Simulation summary

AgMn2Se3 (Cmc21) | r²SCAN+rVV10 | mass per unit volume: 5.08 g/cc | energy of cohesion: 3.61 eV/atom | density of states at the Fermi level: 0.35 per eV per atom
CaCu2O2 (I41/amd, No. 141) | r2SCAN meta-GGA | mass per unit volume: 5.07 g/cc | energy of cohesion: 4.65 eV/atom
TiBO3 (titanium borate) (C2/c, No. 15) | r²SCAN+U+rVV10 | mass per unit volume: 3.76 g/cc | decomposition energy ΔEd (compound minus competing phases): -77 meV/atom
LaMnRhSi2 (I-4m2) | r2SCAN meta-GGA | mass per unit volume: 6.59 g/cc | decomposition energy ΔEd (compound minus competing phases): -1 meV/atom | energy of cohesion: 5.27 eV/atom | density of states at the Fermi level: 0.41 per eV per atom